Relaxed structures from a DFT study of interstitial O near the interface of amorphous Al2O3 on amorphous InGa3Zn2O8

They can include metastable forms and reference structures, such as a clean host or a free molecule. Learned potentials proposed many of the starting structures, and made any amorphous part.

A periodic cell (Al52Ga30In10O159Zn20, charge -1, net moment 1 μB), relaxed in r2SCAN:
271
Lattice="11 0 0 0 11 0 0 0 25.3497" pbc="T T T"
Ga 8.379 3.891 0.232
O 7.875 9.362 0.253
O 0.298 9.907 0.293
In 2.527 3.897 0.424
Zn 7.581 0.32 0.71
Zn 3.635 0.681 0.692
O 5.658 7.188 0.812
Ga 9.6 9.084 0.937
Ga 5.555 5.218 0.955
Ga 3.43 7.331 1.007
O 5.803 3.175 1.208
O 8.962 5.446 1.175
O 3.697 5.464 1.158
O 1.518 7.726 1.209
In 10.989 6.186 1.26
O 8.989 2.804 1.614
O 3.006 2.297 1.679
Zn 10.933 2.869 1.696
O 3.307 10.107 1.731
O 0.378 0.99 1.771
Zn 1.457 9.717 1.906
O 9 10.552 2.143
O 6.283 0.333 2.172
O 0.79 4.46 2.33
O 9.875 7.79 2.34
Ga 6.046 2.076 2.617
O 6.02 5.471 2.8
Zn 8.32 6.388 2.787
O 3.927 7.817 2.772
O 7.278 7.976 3.148
Ga 10.303 0.375 3.165
Zn 8.695 3.656 3.279
Ga 5.628 7.263 3.266
Ga 2.825 2.005 3.455
Ga 3.859 9.854 3.451
In 7.299 9.998 3.466
O 0.393 9.83 3.606
O 7.289 2.424 3.938
O 4.655 2.516 3.864
Zn 4.783 4.552 3.904
O 0.973 6.715 3.872
Ga 10.733 8.067 3.964
O 2.868 0.339 4.127
Ga 1.275 4.809 4.077
O 10.016 1.85 4.286
O 8.728 5.214 4.315
Zn 2.823 7.125 4.331
O 5.429 9.777 4.393
O 1.755 2.938 4.575
O 3.117 5.192 4.668
O 8.672 10.665 4.927
O 2.963 8.911 5.033
O 5.143 7.209 5.115
Zn 1.62 10.345 5.14
Ga 8.317 1.504 5.215
Ga 5.488 2.422 5.567
O 5.906 4.231 5.618
O 10.052 7.984 5.635
O 0.53 4.696 5.82
Zn 10.698 2.914 5.864
Ga 4.644 8.844 5.958
O 6.66 1.126 6.117
In 7.809 4.971 6.222
Zn 4.805 5.852 6.375
O 8.759 2.847 6.498
In 2.443 3.843 6.523
Zn 10.762 6.32 6.612
O 4.04 2.409 6.728
In 9.123 9.548 6.689
O 0.573 10.28 6.696
O 4.542 10.439 6.981
O 7.082 9.141 7.184
O 0.952 2.459 7.433
Ga 6.318 10.794 7.402
O 9.205 5.709 7.482
O 1.375 7.034 7.465
O 6.314 6.005 7.611
O 3.657 5.069 7.716
Zn 1.47 0.585 7.781
O 4.224 8.037 7.757
Ga 0.877 8.724 7.768
O 8.835 0.23 8.069
Ga 4.428 1.902 8.447
O 10.128 8.806 8.43
In 8.028 2.21 8.477
O 6.113 1.163 8.694
Zn 2.92 6.688 8.698
Ga 3.858 9.771 8.654
In 6.18 7.801 8.757
O 3.134 0.713 8.877
Ga 5.435 4.811 8.906
O 2.036 9.488 8.93
O 7.12 3.997 9.04
Ga 0.371 2.754 9.206
Zn 8.778 5.157 9.27
O 9.647 3.233 9.508
O 5.501 9.697 9.595
O 0.252 0.87 9.668
O 4.485 3.282 9.652
O 1.617 3.966 9.802
Ga 9.573 10.958 9.786
O 4.839 6.281 9.906
O 7.817 7.242 9.903
Ga 9.53 7.888 9.895
O 10.182 6.246 10.293
Zn 1.922 0.044 10.374
O 8.193 1.032 10.531
Zn 6.275 0.245 10.567
O 2.252 6.913 10.691
Ga 3.064 3.321 10.814
O 9.774 9.474 10.938
In 0.799 5.413 11.227
O 3.004 9.813 11.345
O 2.406 1.735 11.491
In 9.146 2.668 11.623
Zn 7.708 6.345 11.695
Ga 4.273 6.4 11.692
O 5.244 1.081 11.979
O 10.987 3.594 12.046
O 3.444 4.671 12.025
Ga 2.173 8.334 11.951
O 8.176 4.533 12.057
O 5.949 6.942 12.313
Zn 3.669 0.148 12.59
O 10.253 1.117 12.734
Ga 1.041 1.544 12.779
Ga 9.783 9.092 12.792
O 8.391 7.873 12.871
O 3.428 7.474 13.027
O 0.574 8.349 12.974
Ga 6.107 1.961 13.308
O 0.639 5.69 13.324
O 1.912 0.048 13.506
O 7.957 2.202 13.45
Ga 6.627 8.229 13.493
O 5.922 3.762 13.588
Al 7.791 4.139 13.745
O 6.341 10.017 13.652
Al 0.129 4.09 13.841
Zn 4.031 4.168 13.767
O 1.352 2.804 14.018
Al 0.663 7.117 14.313
O 9.61 10.09 14.303
Ga 9.373 1.009 14.467
O 9.489 4.027 14.542
O 7.454 5.627 14.72
Al 3.71 7.509 14.85
O 5.323 1.387 14.95
O 4.153 5.696 15.049
O 5.68 7.6 15.042
O 3.296 9.317 15.102
Al 1.915 10.475 15.164
Al 6.293 10.872 15.165
O 2.052 6.838 15.313
O 10.259 7.37 15.296
O 3.256 3.443 15.522
O 7.825 0.646 15.587
Al 5.858 5.76 15.601
Al 8.737 6.5 15.673
O 10.517 1.913 15.802
Al 1.466 2.516 15.808
O 0.791 4.306 15.841
Al 2.492 5.148 15.865
O 8.136 8.172 15.928
Al 9.751 9.166 15.869
O 2.269 0.953 16.054
Al 4.763 2.685 16.126
O 0.587 9.677 16.07
Al 9.827 3.56 16.358
O 5.873 4.065 16.42
O 5.696 9.839 16.442
Al 6.523 8.216 16.677
Al 4.032 9.398 16.726
O 8.997 5.176 16.877
O 8.968 10.412 16.943
O 8.21 2.799 16.989
O 4.098 7.683 17.011
O 6.665 6.358 17.144
Al 7.382 4.326 17.349
Al 8.182 1.036 17.397
O 4.386 1.916 17.626
O 2.63 5.317 17.608
O 2.901 10.208 17.682
O 1.619 2.605 17.777
Al 1.115 9.638 17.82
Al 2.726 1.038 17.931
Al 2.938 6.992 18.147
O 10.428 3.53 18.194
O 1.491 7.961 18.24
O 6.654 0.6 18.282
Al 1.271 4.364 18.375
O 6.873 8.536 18.397
O 10.393 9.161 18.446
O 0.979 0.278 18.629
Al 10.999 1.873 18.637
O 0.214 5.762 18.661
O 9.423 1.009 18.753
Al 7.315 6.844 18.855
Al 9.546 5.083 18.959
Al 10.839 7.476 19.023
O 7.592 4.779 19.058
O 9.062 6.874 19.051
Al 5.266 1.556 19.162
Al 6.492 10.076 19.311
Al 9.531 10.354 19.438
O 3.517 0.963 19.667
O 4.852 9.375 19.7
O 3.572 6.815 19.771
O 6.039 2.947 20.108
O 2.012 4.269 20.088
O 6.074 6.468 20.081
O 8.02 9.999 20.241
O 0.613 1.949 20.319
Al 1.065 0.185 20.531
Al 6.255 4.73 20.503
O 5.846 0.499 20.607
O 2.192 9.772 20.629
O 9.863 4.716 20.697
O 0.265 7.512 20.747
Al 5.016 7.845 20.655
Al 3.88 10.508 20.673
Al 3.051 5.53 20.832
O 10.487 10.443 20.892
Al 1.458 3.073 21.287
Al 6.659 1.864 21.448
O 4.483 4.649 21.416
Al 0.141 5.834 21.56
Al 1.819 8.167 21.563
O 6.32 8.526 21.739
O 1.905 6.26 21.947
O 3.683 8.179 21.904
Al 7.69 9.531 21.913
O 8.336 2.349 21.985
O 7.275 4.894 22.036
Al 8.953 4.208 22.154
O 1.132 0.42 22.338
O 2.818 2.466 22.288
O 0.536 4.013 22.418
O 4.037 10.932 22.492
Al 4.251 3.428 22.677
Al 10.721 10.2 22.651
O 5.735 2.481 22.845
O 9.884 6.03 22.809
O 9.19 9.052 22.759
O 7.211 0.065 22.886
Al 2.615 0.835 23.075
O 0.917 8.845 23.073
Al 8.52 1.336 23.459
Al 6.666 5.775 23.458
O 5.088 6.386 23.543
Al 4.312 7.917 23.499
Al 5.489 10.787 23.54
Al 9.336 7.472 23.575
O 10.033 0.488 23.919
O 9.336 3.771 23.951
Al 0.096 3.996 24.083
O 7.671 7.102 24.084
O 5.452 9.147 24.217
O 4.134 3.507 24.441
O 2.186 0.576 24.732
O 2.972 8.018 24.655
Al 5.784 2.6 24.767
O 6.715 4.572 24.835
Al 1.145 8.394 24.802
O 5.188 0.875 24.897
O 7.599 1.915 24.872
O 0.986 5.186 25.016
O 10.354 7.707 25.017
O 0.578 2.619 25.096
Al 6.661 8.186 25.102
Al 0.468 0.768 25.243

A periodic cell (Al52Ga30In10O159Zn20), relaxed in r2SCAN:
271
Lattice="11 0 0 0 11 0 0 0 25.3497" pbc="T T T"
Ga 8.361 3.889 0.235
O 7.863 9.366 0.246
O 0.283 9.899 0.291
In 2.508 3.898 0.443
Zn 7.574 0.323 0.722
Zn 3.614 0.678 0.704
O 5.62 7.186 0.776
Ga 9.586 9.081 0.937
Ga 5.538 5.219 0.962
Ga 3.43 7.331 1.011
O 5.792 3.179 1.216
O 8.949 5.443 1.172
O 3.682 5.461 1.172
O 1.51 7.72 1.209
In 10.979 6.182 1.263
O 8.972 2.802 1.618
O 2.993 2.292 1.687
Zn 10.916 2.861 1.706
O 3.297 10.095 1.733
O 0.365 0.983 1.775
Zn 1.446 9.704 1.904
O 8.987 10.547 2.145
O 6.273 0.336 2.182
O 0.785 4.452 2.329
O 9.863 7.787 2.338
Ga 6.036 2.078 2.623
O 6.013 5.484 2.801
Zn 8.303 6.394 2.775
O 3.922 7.813 2.783
O 7.261 7.984 3.123
Ga 10.293 0.367 3.167
Zn 8.676 3.67 3.273
Ga 5.619 7.268 3.298
Ga 2.819 2.001 3.463
Ga 3.852 9.85 3.453
In 7.29 10 3.473
O 0.384 9.823 3.605
O 7.277 2.434 3.947
O 4.647 2.523 3.868
Zn 4.774 4.558 3.901
O 0.958 6.709 3.869
Ga 10.719 8.062 3.963
O 2.866 0.334 4.133
Ga 1.267 4.805 4.077
O 10.014 1.847 4.284
O 8.725 5.227 4.308
Zn 2.804 7.124 4.33
O 5.421 9.771 4.401
O 1.748 2.936 4.582
O 3.109 5.194 4.673
O 8.665 10.669 4.932
O 2.953 8.904 5.042
O 5.152 7.21 5.138
Zn 1.608 10.337 5.132
Ga 8.319 1.513 5.212
Ga 5.495 2.435 5.562
O 5.907 4.245 5.617
O 10.055 7.992 5.642
O 0.528 4.697 5.824
Zn 10.711 2.907 5.853
Ga 4.63 8.841 5.964
O 6.665 1.139 6.125
In 7.814 4.982 6.21
Zn 4.81 5.848 6.389
O 8.765 2.858 6.497
In 2.45 3.853 6.519
Zn 10.763 6.322 6.603
O 4.047 2.415 6.727
In 9.132 9.56 6.694
O 0.573 10.284 6.7
O 4.544 10.436 6.989
O 7.096 9.149 7.206
O 0.964 2.459 7.43
Ga 6.32 10.798 7.388
O 9.199 5.733 7.48
O 1.367 7.031 7.476
O 6.321 5.999 7.628
O 3.658 5.07 7.731
Zn 1.502 0.591 7.752
O 4.228 8.034 7.767
Ga 0.878 8.726 7.766
O 8.851 0.243 8.08
Ga 4.437 1.9 8.441
O 10.132 8.815 8.442
In 8.034 2.214 8.467
O 6.121 1.155 8.698
Zn 2.918 6.689 8.699
Ga 3.865 9.767 8.661
In 6.184 7.805 8.761
O 3.139 0.715 8.876
Ga 5.449 4.814 8.919
O 2.042 9.483 8.926
O 7.133 3.994 9.073
Ga 0.383 2.747 9.196
Zn 8.784 5.146 9.249
O 9.662 3.231 9.508
O 5.493 9.687 9.622
O 0.258 0.874 9.685
O 4.506 3.279 9.651
O 1.622 3.962 9.814
Ga 9.585 10.957 9.792
O 4.848 6.283 9.926
O 7.803 7.258 9.935
Ga 9.519 7.886 9.889
O 10.139 6.236 10.329
Zn 1.91 0.025 10.35
Zn 6.293 0.236 10.554
O 8.203 1.03 10.552
O 2.231 6.903 10.69
Ga 3.087 3.338 10.805
O 9.77 9.467 10.947
In 0.787 5.411 11.216
O 2.995 9.811 11.336
O 2.464 1.737 11.484
In 9.165 2.659 11.61
Zn 7.757 6.306 11.697
Ga 4.314 6.386 11.711
Ga 2.184 8.32 11.939
O 5.3 1.037 12.025
O 3.49 4.661 12.04
O 10.998 3.588 12.055
O 8.176 4.476 12.101
O 5.993 6.874 12.364
Zn 3.673 0.159 12.542
O 10.317 1.096 12.676
Ga 1.095 1.562 12.748
Ga 9.8 9.077 12.788
O 8.43 7.834 12.912
O 3.462 7.486 13.017
O 0.594 8.355 12.986
O 0.644 5.689 13.323
Ga 6.172 1.895 13.35
O 1.946 0.064 13.506
Ga 6.662 8.18 13.511
O 8.024 2.112 13.567
O 5.974 3.69 13.639
O 6.399 9.974 13.703
Al 0.145 4.09 13.839
Zn 4.086 4.143 13.767
Al 7.813 4.117 13.794
O 1.36 2.799 14.023
Al 0.674 7.114 14.309
O 9.616 10.093 14.3
Ga 9.503 1.016 14.398
O 9.51 4.03 14.562
O 7.465 5.616 14.757
Al 3.721 7.505 14.842
O 5.464 1.362 15.05
O 4.167 5.689 15.036
O 5.703 7.595 15.079
O 3.319 9.31 15.125
Al 1.948 10.481 15.155
Al 6.267 10.782 15.213
O 2.066 6.832 15.306
O 10.277 7.377 15.306
O 3.285 3.425 15.522
Al 5.858 5.764 15.622
O 7.939 0.44 15.713
Al 8.76 6.499 15.692
O 10.517 1.896 15.791
Al 1.499 2.516 15.807
O 0.808 4.292 15.85
Al 2.511 5.142 15.86
Al 9.771 9.159 15.879
O 8.17 8.175 15.998
O 0.573 9.724 16.047
O 2.295 0.954 16.056
Al 4.787 2.68 16.162
Al 9.841 3.557 16.359
O 5.862 4.079 16.449
O 5.694 9.803 16.514
Al 6.54 8.19 16.73
O 8.712 10.597 16.686
Al 4.022 9.361 16.77
O 9.006 5.168 16.892
O 8.171 2.806 16.97
O 4.081 7.65 17.032
O 6.675 6.348 17.175
Al 7.372 4.367 17.359
Al 8.119 1.152 17.575
O 2.623 5.308 17.606
O 4.377 1.915 17.654
O 2.876 10.199 17.679
O 1.611 2.589 17.781
Al 1.093 9.646 17.791
Al 2.723 1.027 17.938
O 10.405 3.497 18.189
Al 2.896 6.985 18.155
O 1.444 7.972 18.218
O 6.619 0.607 18.33
O 10.276 9.165 18.284
Al 1.265 4.357 18.37
O 6.886 8.528 18.446
O 0.953 0.255 18.628
Al 0.01 1.858 18.641
O 0.194 5.751 18.622
O 9.435 0.961 18.746
Al 7.305 6.828 18.906
Al 9.537 5.069 18.965
Al 10.806 7.47 18.985
O 7.588 4.763 19.075
O 9.051 6.863 19.068
Al 5.216 1.554 19.212
Al 6.462 10.057 19.375
Al 9.541 10.311 19.453
O 3.478 0.948 19.683
O 4.807 9.362 19.671
O 3.528 6.813 19.776
O 6.032 2.917 20.134
O 1.981 4.263 20.086
O 6.035 6.44 20.088
O 0.6 1.932 20.321
O 8.023 10.043 20.256
Al 1.074 0.172 20.536
Al 6.225 4.704 20.528
O 5.799 0.47 20.629
Al 4.986 7.834 20.646
O 2.184 9.756 20.625
O 9.862 4.702 20.691
O 0.253 7.51 20.706
Al 3.866 10.487 20.694
Al 3.026 5.52 20.838
O 10.516 10.38 20.873
Al 1.431 3.067 21.294
O 4.453 4.624 21.41
Al 6.645 1.825 21.488
Al 0.119 5.838 21.555
Al 1.803 8.16 21.556
O 6.319 8.554 21.662
O 1.879 6.262 21.945
O 3.672 8.185 21.9
Al 7.68 9.548 21.924
O 8.326 2.344 21.985
O 7.261 4.885 22.039
Al 8.944 4.211 22.157
O 1.115 0.411 22.337
O 2.793 2.462 22.294
O 0.512 4.01 22.421
O 4.011 10.929 22.505
Al 4.226 3.421 22.692
Al 10.714 10.19 22.657
O 9.852 6.034 22.788
O 9.175 9.056 22.761
O 7.186 0.09 22.873
O 5.71 2.474 22.858
Al 2.592 0.835 23.086
O 0.901 8.829 23.067
Al 8.519 1.354 23.473
Al 6.65 5.769 23.46
O 5.071 6.379 23.49
Al 4.292 7.908 23.499
Al 9.318 7.471 23.576
Al 5.465 10.795 23.552
O 10.022 0.485 23.916
O 9.321 3.764 23.951
Al 0.084 3.983 24.091
O 7.65 7.106 24.074
O 5.452 9.139 24.183
O 4.113 3.504 24.453
O 2.168 0.568 24.739
O 2.96 8.014 24.654
Al 5.763 2.599 24.781
O 6.697 4.574 24.839
Al 1.133 8.383 24.803
O 5.172 0.872 24.913
O 7.583 1.917 24.88
O 0.97 5.181 25.015
O 10.34 7.699 25.013
O 0.561 2.609 25.102
Al 6.648 8.191 25.099
Al 0.453 0.761 25.253

A periodic cell (Al52Ga30In10O159Zn20), relaxed in r2SCAN:
271
Lattice="11 0 0 0 11 0 0 0 25.3497" pbc="T T T"
Ga 8.357 3.89 0.242
O 7.856 9.381 0.244
O 0.246 9.896 0.261
In 2.485 3.932 0.482
Zn 7.586 0.35 0.734
Zn 3.538 0.703 0.673
O 5.623 7.212 0.828
Ga 9.571 9.081 0.934
Ga 5.524 5.245 0.987
Ga 3.398 7.361 1.01
O 5.753 3.202 1.234
O 8.937 5.439 1.202
O 3.669 5.496 1.189
O 1.488 7.735 1.196
In 10.965 6.184 1.259
O 8.966 2.799 1.626
O 0.342 0.959 1.749
O 2.945 2.297 1.691
Zn 10.915 2.846 1.698
O 3.265 10.116 1.714
Zn 1.411 9.731 1.884
O 8.97 10.549 2.146
O 6.271 0.351 2.18
O 0.787 4.446 2.321
O 9.849 7.79 2.333
Ga 6.024 2.089 2.628
O 6 5.5 2.823
Zn 8.286 6.4 2.797
O 3.893 7.842 2.786
Ga 10.276 0.37 3.163
O 7.253 7.993 3.158
Zn 8.68 3.678 3.278
Ga 5.599 7.292 3.289
Ga 3.822 9.852 3.437
Ga 2.811 2.005 3.471
In 7.27 10.013 3.483
O 0.364 9.824 3.598
O 4.634 2.531 3.874
Zn 4.767 4.57 3.922
O 0.942 6.705 3.864
O 7.266 2.45 3.953
Ga 10.706 8.064 3.96
O 2.841 0.333 4.127
Ga 1.257 4.803 4.08
O 10.008 1.855 4.276
O 8.724 5.229 4.325
Zn 2.788 7.129 4.343
O 5.39 9.78 4.39
O 1.738 2.936 4.591
O 3.094 5.197 4.68
O 8.66 10.679 4.929
O 5.113 7.224 5.135
O 2.922 8.912 5.051
Zn 1.578 10.343 5.128
Ga 8.313 1.522 5.211
Ga 5.493 2.443 5.565
O 5.902 4.254 5.633
O 10.044 7.996 5.643
O 0.521 4.692 5.831
Zn 10.719 2.891 5.856
Ga 4.6 8.856 5.964
O 6.658 1.139 6.118
In 7.816 4.976 6.23
Zn 4.809 5.867 6.399
O 8.77 2.854 6.503
In 2.447 3.857 6.531
Zn 10.75 6.321 6.592
O 4.048 2.424 6.733
In 9.139 9.575 6.696
O 0.534 10.293 6.691
O 4.541 10.443 6.996
O 7.104 9.16 7.202
O 0.968 2.438 7.437
Ga 6.319 10.802 7.388
O 9.201 5.734 7.501
O 1.354 7.044 7.451
O 6.323 6.018 7.633
O 3.656 5.086 7.74
Zn 1.526 0.566 7.757
O 4.221 8.043 7.788
Ga 0.86 8.731 7.754
O 8.868 0.245 8.088
Ga 4.456 1.912 8.445
In 8.053 2.207 8.482
O 10.13 8.839 8.482
O 6.138 1.162 8.7
Zn 2.896 6.699 8.693
Ga 3.871 9.778 8.679
In 6.2 7.822 8.763
O 3.16 0.735 8.895
Ga 5.454 4.826 8.917
O 2.029 9.546 8.868
O 7.136 3.995 9.044
Ga 0.383 2.724 9.202
Zn 8.792 5.115 9.259
O 9.667 3.217 9.534
O 5.51 9.701 9.619
O 0.26 0.87 9.722
O 4.519 3.291 9.652
O 1.627 3.946 9.809
Ga 9.607 10.919 9.792
O 4.875 6.294 9.946
Ga 9.525 7.901 9.932
O 7.797 7.328 9.978
Zn 1.921 0.038 10.356
O 10.063 6.219 10.402
Zn 6.325 0.232 10.557
O 8.228 0.996 10.566
O 2.101 6.925 10.587
Ga 3.096 3.336 10.806
O 9.823 9.468 11.003
In 0.765 5.385 11.181
O 3.031 9.791 11.275
O 2.474 1.737 11.499
In 9.189 2.577 11.669
Ga 4.484 6.344 11.746
Zn 7.898 6.287 11.713
Ga 2.224 8.283 11.855
O 5.345 1.012 12.046
O 3.556 4.666 12.02
O 0.024 3.526 12.053
O 8.217 4.432 12.112
O 6.128 6.877 12.388
Zn 3.703 0.154 12.49
O 10.314 1.026 12.812
Ga 1.09 1.519 12.768
O 3.534 7.468 12.934
Ga 9.898 9.106 12.863
O 8.561 7.81 12.964
O 0.68 8.334 12.98
O 0.73 5.644 13.289
Ga 6.209 1.849 13.397
O 2.006 0.028 13.468
Ga 6.796 8.222 13.499
O 8.056 2.106 13.604
O 6.003 3.659 13.659
Zn 4.114 4.098 13.74
Al 0.197 4.059 13.819
Al 7.857 4.063 13.803
O 6.611 10.01 13.761
O 1.398 2.768 14.024
Al 0.781 7.073 14.264
O 9.746 10.001 14.469
Ga 9.481 0.922 14.581
O 9.579 4.036 14.564
O 7.531 5.575 14.766
Al 3.807 7.497 14.756
O 4.241 5.69 14.981
O 5.801 7.582 15.036
O 5.532 1.332 15.104
O 3.452 9.291 15.082
Al 2.075 10.458 15.109
O 2.169 6.83 15.27
O 10.413 7.271 15.316
Al 6.52 10.824 15.295
O 3.339 3.425 15.481
Al 5.912 5.737 15.584
Al 8.857 6.457 15.643
Al 1.537 2.497 15.8
Al 2.587 5.134 15.838
O 8.088 0.407 15.878
O 10.604 1.9 15.867
O 0.881 4.297 15.852
O 2.364 0.935 16.024
O 8.313 8.143 16.044
Al 10.022 8.965 15.986
O 0.776 9.63 16.008
Al 4.835 2.682 16.143
Al 9.908 3.577 16.352
O 5.892 4.09 16.452
O 5.826 9.781 16.515
Al 6.62 8.148 16.632
Al 4.152 9.359 16.727
O 8.222 2.885 16.898
O 9.086 5.197 16.896
O 4.231 7.657 17.055
O 6.722 6.342 17.162
Al 7.421 4.405 17.32
Al 8.069 1.237 17.448
O 2.725 5.29 17.589
O 4.338 2.021 17.657
O 1.642 2.572 17.742
O 3.025 10.197 17.667
Al 1.254 9.609 17.751
Al 2.767 1.027 17.902
Al 3.035 6.961 18.141
O 10.383 9.077 18.052
O 10.42 3.462 18.18
O 1.581 7.941 18.206
O 7.817 9.657 18.203
Al 1.347 4.321 18.331
O 6.592 0.914 18.363
O 7.017 8.44 18.416
O 1.031 0.226 18.532
O 9.44 0.765 18.471
Al 10.997 1.778 18.507
O 0.276 5.713 18.561
Al 9.625 5.042 18.929
Al 7.444 6.683 18.892
Al 10.93 7.429 18.908
O 7.663 4.798 19.044
O 9.163 6.874 19.056
Al 5.162 1.737 19.224
Al 9.384 10.121 19.301
Al 6.564 10.439 19.472
O 3.496 0.982 19.668
O 5.019 9.467 19.738
O 3.605 6.816 19.787
O 6.108 6.509 20.048
O 5.984 3.085 20.144
O 2.007 4.247 20.072
O 0.558 1.895 20.22
Al 1.039 0.123 20.423
O 8.008 10.206 20.488
Al 6.174 4.811 20.599
O 0.324 7.497 20.639
O 2.23 9.754 20.557
O 5.809 0.667 20.662
O 9.888 4.716 20.669
Al 5.074 7.894 20.678
O 10.517 10.246 20.685
Al 3.883 10.521 20.667
Al 3.022 5.537 20.832
Al 1.376 3.032 21.235
Al 6.62 2.018 21.489
O 4.443 4.695 21.469
Al 0.134 5.858 21.529
Al 1.836 8.17 21.528
O 6.341 8.467 21.825
O 1.885 6.264 21.949
O 3.697 8.206 21.886
O 8.3 2.39 22.01
O 7.263 4.945 22.056
Al 7.642 9.548 22.055
O 1.073 0.387 22.221
Al 8.967 4.284 22.168
O 2.758 2.462 22.258
O 0.489 3.984 22.399
Al 10.686 10.16 22.536
O 4.003 10.943 22.484
Al 4.161 3.455 22.72
O 9.842 6.063 22.734
O 9.189 9.044 22.767
O 5.682 2.562 22.881
O 7.147 0.06 23
Al 2.538 0.819 23.018
O 0.901 8.833 23.018
Al 8.468 1.332 23.466
Al 6.642 5.792 23.504
Al 4.293 7.931 23.501
O 5.062 6.399 23.563
Al 9.311 7.466 23.584
Al 5.422 10.819 23.598
O 10.004 0.486 23.843
O 9.314 3.845 23.961
Al 0.084 3.966 24.081
O 7.654 7.113 24.122
O 5.405 9.168 24.245
O 4.057 3.531 24.472
O 2.937 8.023 24.637
O 2.114 0.551 24.671
Al 5.731 2.644 24.799
Al 1.113 8.394 24.773
O 5.115 0.928 24.919
O 7.572 1.95 24.886
O 6.678 4.584 24.864
O 0.956 5.173 25.007
O 10.344 7.681 25.003
O 0.519 2.591 25.092
Al 6.629 8.209 25.125
Al 0.405 0.749 25.208
